We ran B2GP-PLYP-D3(BJ)//ωB97X-D3(BJ) on the gas-phase ion-pair formation e⁻ + MoCl3(PMe3)2 → MoCl3(PMe3)⁻ + PMe3⁺ + e⁻ (remark: not checked against measurements) and found that its thermochemical threshold energy at 0 K is 7.24 eV.
When Er on W's site in 2H-WS2 [P63/mmc] is calculated with r2SCAN+rVV10 with HSE06 band edges (remark: a charge may not be stable; an unsure finite-size correction; this method missed its lab check; 4f levels left out), the transition level above valence band (-2/-3) is 1.53 eV and the transition level below conduction band (-2/-3) is 0.05 eV.
When H interstitial defect in the vicinity of the nitrided SiO2/4H-SiC{0001} polar-face interface (4.9 Å into the 4H-SiC from interface 1, the Si face, (0001), of 4H-SiC against nitrided SiO2, bonded to 1 C + 1 Si at charge +1, bonded to 2 Si at charge -1) is calculated with r2SCAN (remark: one site in one model; a metastable level in HSE06; its depth differs with its charge; the same calculation in HSE06 missed its lab check), the transition level above valence band of 4H-SiC (0/-1) is 0.87 eV.
When a surface Ru atom (bonded to O and 9 Ru, and to I of the adsorbate; 1.1 Å below the adsorbate-free surface's top heavy atom; one of 3 alike) beside reacted HI (split into I (on Ru) and H (on Ru)) on Ru(0001)-p(2×2)-O (θ = 1/4, hcp sites) (adsorbate coverage of 0.99 per nm²) is calculated with PBEsol ΔSCF on r2SCAN+rVV10 geometries (remark: its lab check passed, but had no case like this; other products may be lower), the core-level Ru 3d5/2 binding energy (from the Fermi level, calibrated to one measured line) is 280.15 eV and the core-level Ru 3d5/2 binding-energy shift (relative to the substrate's own line) is 0.16 eV.
We ran ωB97M-V/SMD//B3LYP-D4 on the aqueous cleavage of the B-O bond of B(OH)2-OPO(OH)2 (a cluster model of borophosphosilicate glass) by water (associative mechanism, in pure water, 3 extra water molecules treated explicitly) (remark: this method missed its lab check) and found that its electronic energy of the product complex relative to the separated reactants is -75.1 kJ/mol.
When the reaction O-H* + MoCp2H2 → O-MoH(C5H5)2* + H2 (MoCp2H2 = bis(cyclopentadienyl)dihydridomolybdenum) on native copper oxide modeled as Cu2O(100) with 5.6 bridging OH nm⁻² (1.43 nm² surface unit cell) is calculated with r2SCAN+rVV10 (remark: an unconfirmed saddle), the Bader charge of the reacting O atom at the transition state is -1.08 e and the Bader charge of the reacting Mo atom at the transition state is 1.40 e.
We ran HSE06 on r2SCAN+rVV10 geometries on vacancy-compensated Gd-doped Pca2₁ ZrO2, Gd on 6.25% of cation sites and vacancies on 1.56% of O sites ((111) thin film, in-plane biaxial strain +2%, one Zr30Gd2O63 quasirandom supercell, homogeneous ferroelectric switching along the Pbcm path in which O²⁻ penetrates the cation planes) (remark: not checked against measurements) and found that its switching barrier is 183.6 meV per formula unit.
When a Ga dangling bond (backed by two As and one O) near the interface of Al2O3 on cation-terminated In0.5Ga0.5As(001) (0.5 Å into the In0.5Ga0.5As from interface 2, the lower cation-terminated (001) face of In0.5Ga0.5As against Al2O3, total charge 0, reaction: Ga• + NH3 → Ga-NH2 + H) is calculated with HISS (remark: one path at one site in one model; the dangling bond's spin starts on another atom; the released atom ends up bonded, not free; not checked against measurements), the energy of the initial state relative to the neutral dangling bond alone and NH3 in the gas is -0.83 eV.
We ran r2SCAN with semicore states on an In atom (bonded to 6 O at 2.11 to 2.34 Å) in a-In–Ga–Zn–O with cation ratio In:Ga:Zn = 4:1:1 (sample 3, generated by quenching, no defect introduced) (remark: such values missed their lab check, which had only other elements; a learned potential made the glass) and found that its quadrupole coupling C_Q of ¹¹⁵In is -212 MHz.
We ran optB88-vdW//rev-vdW-DF2 on the surface reaction RhCl(CO)2(ads) + AlH2(ads) → Rh(CO)2(ads) + AlH2Cl(ads) on Al/Rh-terminated RhAl(110) (remark: the same calculation in rev-vdW-DF2 missed its lab check; the saddle is only one stage's, and another may be higher; DFT didn't follow the whole path; the saddle is mainly another motion than the bond's breaking) and found that its activation barrier from the separately adsorbed reactants is 0.27 eV.
We ran r2SCAN+rVV10 on a surface Al atom (bonded to F and 3 N; 1.7 Å below the adsorbate-free surface's top heavy atom; one of 4 alike) beside reacted SiCl4 (split into Cl3Si (on F) and Cl (on Al)) on AlN(0001) with 3/4 ML of F (1 ML = one per top-layer Al atom) (adsorbate coverage of 1.00 per nm²) (remark: the slab has an unscreened polarization field; other products may be lower) and found that its bond length Al-F is 1.66 Å, its shortest bond length Al-N is 1.89 Å and its longest bond length Al-N is 1.91 Å.
When a C atom (in a molecule with no bond to the surface; bonded to 3 C and Ru; one of 2 alike) of intact adsorbed Ru(EtCp)2 on pristine NiAl(110) (adsorbate coverage of 1.08 per nm²) is calculated with r2SCAN on r2SCAN+rVV10 geometries, the Bader charge of C (ground state) is -0.08 e.
When a surface Ga atom (bonded to 5 O; 1.7 Å below the adsorbate-free surface's top heavy atom) beside the adsorbed product of the step HfCl4 → HfCl3* + Cl* on pristine β-Ga2O3(010) (adsorbate coverage of 0.73 per nm²) is calculated with r2SCAN on r2SCAN+rVV10 geometries (remark: the surface is metastable, as it has a lower form; the product may have lower forms), the Bader charge of Ga (ground state) is 1.93 e and the Bader charge of Ga (with the core hole, counting its charge) is 2.29 e.
When the reaction [C2H3O2]* + HfCp2Cl2 → Cl* + [C2H3O2]Hf(C5H5)2Cl (HfCp2Cl2 = dichlorobis(cyclopentadienyl)hafnium) at a full inhibitor layer of acetic acid (bound by AcOH + OH* → C2H3O2* + H2O; 3.4 per nm²) on non-crystalline SiO2 with 4.1 surface OH groups per square nanometer (1.45 nm² surface unit cell) is calculated with optB88-vdW//r2SCAN+rVV10 (remark: not checked against measurements; a spectator ligand has slipped on or left its metal; one patch of a glass that a learned potential made; the slab has a lower form), the reaction energy (from the separated reactants to the adsorbed products) is -0.08 eV.
We ran r2SCAN-D4//ωB97X-D3(BJ) on gaseous SnMe3(NHMe) (name: trimethyl(methylamido)tin) (remark: not checked against measurements; the ion is at best metastable) and found that its adiabatic electron affinity is -0.34 eV and its anion vertical detachment energy is 0.83 eV.
When interstitial H near the interface of SiO2 on Si(001) under 1.5% biaxial compression (8.3 Å into Si, measured from interface 1, 2 Si bonds (q = +1), 1 Si bonds (q = -1)) is calculated with HISS (remark: one site in one model; the same calculation in HSE06 missed its lab check), the effective correlation energy U (charge 0) is -0.21 eV.
We ran ωB97M-V//ωB97X-D3(BJ) on the gas-phase dissociation Mo(CO)3(PMe3)⁻ → Mo(CO)2(PMe3)⁻ + CO (remark: not checked against measurements) and found that its dissociation energy at 0 K is 1.98 eV.
We ran r2SCAN on a H(i)-O(C) pair in 4H-carborundum (4H, q = +1, C1 defect symmetry) (remark: the structure may be metastable in r2SCAN) and found that its bond length H-Si (the shortest at the defect) is 1.492 Å, its mean distance from O to 2 Si neighbours (for the defect's O) is 1.765 Å and its net spin moment is 0 μB.
We ran LDA on polar orthorhombic (Pca21) Hf0.5Zr0.5O2 with Sc on 6.25% of the cation sites and compensating vacancies on 1.56% of the O sites ((001) film at 0% biaxial strain, one quasi-random Hf15Zr15Sc2O63 cell, uniform polarization reversal with the polar and spacer layers swapping roles) (remark: not checked against measurements) and found that its switching barrier is 50.5 meV per formula unit, its energy of the reversed state relative to the start, with the dopants left in place is 14.4 meV per formula unit and its spontaneous polarization (half the charge switched along c) is 52.5 μC/cm².
We ran a collision-limit estimate on r2SCAN-D4//PBE0-D3(BJ) on the gas-phase reaction Mn(dmp)2 → Mn(dmp) + dmp (dmp: 3-dimethylaminopropyl) (remark: not checked against measurements) and found that its log10 of an upper bound on the high-pressure rate constant in s⁻¹ (200 °C) is -10.1, its log10 of an upper bound on the high-pressure rate constant in s⁻¹ (300 °C) is -4.6 and its log10 of an upper bound on the high-pressure rate constant in s⁻¹ (400 °C) is -0.7.
We ran ωB97M-V//ωB97X-D3(BJ) on the gas-phase dissociation BMeCl2⁻ → BMeCl + Cl⁻ (remark: not checked against measurements; the ion is at best metastable) and found that its dissociation energy at 0 K is 1.65 eV.
When the gas-phase dissociation SiHMe⁻ → SiMe + H⁻ is calculated with ωB97M-V//ωB97X-D3(BJ) (remark: not checked against measurements), the dissociation energy at 0 K is 3.10 eV.
We ran B3LYP-D4/C-PCM on the transition state in the aqueous cleavage of the Ge-H bond of GeH(GeH3)2-H (a cluster model of germanium) by HF (1 further explicit water, etchant at 1 mol/L, direct path with no adduct; at this point: Ge-F forms, Ge-H breaks and H transfer) and found that its Ge-H distance (bond to the leaving group) is 2.153 Å and its magnitude of the imaginary frequency is 394 cm-1.
We ran RPBE on a 6-atom Ni cluster on Mo(110) (unreacted with the surface) (remark: the same calculation in r2SCAN+rVV10 missed its lab check) and found that its energy of the heaped or upright form less the flat-lying form is 1.17 eV.